{"compound": "Si", "system": "In–vacancy complex (In(Si)–v(Si)), net spin 0 μB at charge +1 and 1 μB at charge 0", "method": "HSE06", "remark": "it has rearranged away from the named sites", "mass-weighted structural difference ΔQ = (Σ mi ΔR_i²)^½ between charge states +1 and 0 [amu^½ Å]": 0.71, "maximum atomic displacement between charge states +1 and 0 [angstrom]": 0.03}
{"compound": "baddeleyite-type HfO2", "system": "Ir-on-Hf substitution (Ir(Hf)), net spin 0 μB at charge -5 and 1 μB at charge -6, in a metastable form at charge -5", "method": "HSE06", "remark": "the same atoms are lower as another defect; an unsure charge correction", "mass-weighted structural difference ΔQ = (Σ mi ΔR_i²)^½ between charge states -5 and -6 [amu^½ Å]": 5.04, "maximum atomic displacement between charge states -5 and -6 [angstrom]": 0.40}